Simulation summary

We ran LDA on NbMoN2 in Pmma, #51 and found that its computed band gap is 0.00 eV.
When ordered Mo0.5W0.5SiC2 in P3m1, #156 is calculated with SCAN, the computed band gap is 0.00 eV.
When HfZrGe2O8 in P-42m is calculated with HSE06, the computed band gap is 2.72 eV.
We ran r2SCAN on NiPd3 in Cmmm, #65 (keeping the PtPd3 lattice) and found that its computed band gap is 0.00 eV.